First-principles data

Calculations on the lanthanum gold palladium germanide LaAuPdGe2 in I-4m2 with PBEsol yield a formation energy from the elements of -0.78 eV atom⁻¹.
With optB86b-vdW, we obtain for Cs2Co4Se3S in Amm2 (remark: doubtful: it includes the strain energy of another functional's geometry) a formation energy from the elements of -0.57 eV atom⁻¹.